HfNbCN(11-20) surface (space group P3m1, #156), 4.6 Å thick / DFT (PBEsol) / near-Fermi-level density of states (DOS, window half-width ≈ 0.2 eV) 0.753 states/eV per atom
Al6P2SbAs3 (space group Cm, #8) / DFT (PBE) / ΔH_f -0.45 eV/atom
ZrTiSi4(1 1 0) surface (space group F222, #22), 4.3 Å thick / DFT (PBE) / specific surface energy 1.74 J m-2
SnGe2Sb6S3Te9 (space group Cm, #8) / r2SCAN+rVV10 / lattice parameter a 7.238 Å / lattice parameter b 12.54 Å / c 14.00 Å
CuSe2(0 0 1) surface (space group Pa-3, #205), 9.1 Å thick / DFT (PBEsol) / specific surface energy 0.30 J m-2
Ta2CSe (space group P-6m2) / SevenNet-0 (machine-learned potential) / G_VRH 78.32 GPa / Young's modulus (Voigt–Reuss–Hill average) 212.6 GPa / single-crystal elastic constant C11 352.2 GPa / single-crystal elastic constant C12 201.4 GPa / single-crystal elastic constant C13 159.1 GPa / single-crystal elastic constant C33 502.9 GPa
Pb4S2SeTe(11-20) surface (space group R3m, #160), 4.4 Å thick / BLYP / theoretical band gap 1.60 eV
WMoSe2Te2 (space group P3m1, #156) / PBE0@PBE / theoretical largest energy gap near the Fermi level 1.702 eV / theoretical energy of the lowest unoccupied state relative to the highest occupied state 1.702 eV
LiMg2Ga (space group Fm-3m) / DFT (PBE) / near-Fermi-level density of states (DOS, window half-width ≈ 0.4 eV) 0.272 states/eV per atom
CdZn3O4(0 1 0) surface (space group Cm, #8), 6.6 Å thick / DFT (PBEsol) / specific surface energy 0.89 J m-2
Sb4SeS5 (space group Cm, #8), isolated sheet, N = 3 layers / PET-OMAD-S+D3(BJ) (machine-learned potential) / energy of cleavage 0.60 J m-2
HfSn3S8, isolated sheet / r2SCAN meta-GGA / valence band maximum below the vacuum level 7.08 eV